First-principles data

Calculations on NaLaTe2 (#166) with r²SCAN+rVV10 yield a volume of 34 Å³ per atom.
With r2SCAN, we obtain for Mn7Pd9 (#139) a volume of 15 Å³ per atom.
With r²SCAN+U, we obtain for bismuth nickelate (BiNiO3) (#161) a volume of 12 Å³ per atom.
Calculations on V3Ni2Si (Fd-3m) with PBEsol yield a volume of 12 Å³ per atom.